Compound; Space group; Case; Functional; Electron effective mass m* [mₑ]
Mg5ZnO6; Cmmm; -; DFT (PBEsol); 0.32
α-beryllium chloride; Ibam; +3.6% biaxial strain in the (001) plane, other dimensions held; rVV10; 0.43